formula	symmetry	system	theory	remark	result
CuBTe₂	I4̄2d	-	r²SCAN	-	density 6.26 g/cm³; energy above competing phases 153 meV/atom
MgSb2S4	R-3m	-	r2SCAN+rVV10	-	bulk modulus 41 GPa
Tl2Si2O7	C2/m	-	r²SCAN	-	volume 12.8 Å³ per atom
FeC2	P-6m2	-	r²SCAN	-	formation energy 0.74 eV per atom
La₂Sr₃O₆	C2/m	(101̄) surface	r²SCAN	-	surface energy 0.55 J/m²
MoWNa₂O₆	Fm3̄m	-	r²SCAN	the magnetic order is undecided	magnetic moment 0.04 μB per atom
elpasolite CrKCs₂F₆	-	-	r²SCAN	-	share of the positive part of the expansion at 300 K that modes with a negative Grüneisen parameter cancel, by r2SCAN 0.00 %; thermal pressure coefficient with every mode excited by r2SCAN 3.31 MPa/K
HfCeGeO₆	P312	-	r²SCAN	-	volume 12.6 Å³ per atom
Co3TiO8	P21/c	-	r2SCANh	-	volume 8.9 Å³ per atom
CuB2O4	I-42d	-	HSE06, on the structure from r2SCAN+U	-	electronic permittivity 3.15
Sn₄Au₄Hf₃	I4̄2m	-	r²SCAN	-	formation energy -0.43 eV per atom
BiSbTe₃	P2₁/m	temperature: 600, bands: hse06, carriers: holes, doping: 19	AMSET without the carriers' screening of phonons (r2SCAN's bands fitted to HSE06's, with spin-orbit coupling)	-	share of polar phonons in the pure crystal's scattering of holes at 600 K 81 %; rate at which polar phonons scatter holes in the pure crystal at 600 K 68.5 per ps; conductivity with 10¹⁹ holes per cm³ at 600 K by AMSET 247 S/cm; Seebeck coefficient with 10¹⁹ holes per cm³ at 600 K by AMSET 150 μV/K
FePr₂LiO₆	P2₁/c	(112) surface	r²SCAN	-	surface energy 1.46 J/m²
Ca4MgNi3H12	Im-3m	-	r²SCAN	-	volume 9.2 Å³ per atom
Sc2MgAl5	P4/mmm	(112) surface	r2SCAN+rVV10	-	surface energy 1.53 J/m²
Zn13Sb10	C2	temperature: 600, bands: hse06, doping: 19	Boltzmann transport at a constant relaxation time (r2SCAN's bands fitted to HSE06's, with spin-orbit coupling)	-	Seebeck coefficient with 10¹⁹ holes per cm³ at 600 K from the bands alone 356 μV/K; conductivity mass with 10¹⁹ holes per cm³ at 600 K 0.47 mₑ; complexity factor with 10¹⁹ holes per cm³ at 600 K 2.2; peak power factor with holes at 600 K for 10 fs 20.9 μW/(cm K²); peak power factor with holes at 600 K for 10 fs along the best axis 31.2 μW/(cm K²); ratio of the best axis's peak power factor with holes at 600 K to the worst axis's at that doping 2.1
BF3	P-1	-	BSE on r2SCAN	-	linear dichroism of the B K edge 35.60 Mb
InBiSe₂	P4/mmm	(210) surface	r2SCAN+rVV10	-	surface energy 0.30 J/m²
In₅LiS₈	F4̄3m	-	HSE	-	computed band gap 1.64 eV
NiVAs	Pnma	-	r²SCAN	-	largest atomic moment 1.80 μB; magnetisation 0.00 T; size of the spin polarisation at Fermi level 0.00 %; lead of parallel spins over the best other order -71 meV per magnetic atom
CdHfLiB₃	P3̄m1	-	r²SCAN	-	resistivity at 300 K of a square wire 8 nm wide in r2SCAN 26.2 μΩ cm
NiMgF₆	R3̄	-	r²SCAN	-	formation energy -2.50 eV per atom
alpha-Bi₂Mg₃	-	-	Boltzmann equation in r2SCAN	-	mean width of the phonons, as a share of their frequency, at 300 K by the Boltzmann equation in r2SCAN 9.79 %
CaB2O4	Pbcn	-	r2SCAN+rVV10	-	bulk modulus 88 GPa